DFT results

| Crystal | Symmetry | Functional | Remark | Result |
|---|---|---|---|---|
| monoclinic Mg₂HfTiN₄ (magnesium hafnium titanium nitride) | P2/m, monoclinic | r2SCAN + spin-orbit coupling | The undoped crystal's own electrons and holes change the coefficient by 10 μV/K or more up to 10¹⁸ per cm³ at 900 K, and the second set's often at heavier doping and lower temperature too. Those values hang on the gap, and on giving electrons and holes the same relaxation time. r2SCAN usually makes a gap too narrow. HSE06 gives these bands a gap of 1.54 eV | Seebeck coefficient α at 600 K without doping -144 μV/K; Seebeck coefficient α at 900 K without doping -116 μV/K |
| triclinic In(IO₃)₂(OH)·H₂O | P1̄, triclinic | r2SCAN and r2SCAN+rVV10 | - | static k value 10.1 |